Q: What does DFT (r2SCAN) give for Ca₂AsP₃N₈ [P1]?
A: The static dielectric constant is 11.3.

Task: estimate the DFT (r2SCAN) result for ordered Cd₀.₅Zn₀.₅S [Pmn2₁].
Answer: static dielectric constant 9.0

Q: What does DFT (r2SCAN) give for ordered Rb₀.₂₅K₀.₂₅Na₀.₅Mg₀.₂₅Zn₀.₇₅P [Cm] (remark: doubtful)?
A: The static dielectric constant is 14.1.

Task: estimate the DFT (r2SCAN) result for hafnium oxide [Pca2₁] (+1.2% [100]/[010] shear strain).
Answer: static dielectric constant 21.7
When HfO2 (orthorhombic ferroelectric, Pca21) is measured, the static permittivity is 30 (approximate value, polycrystalline film).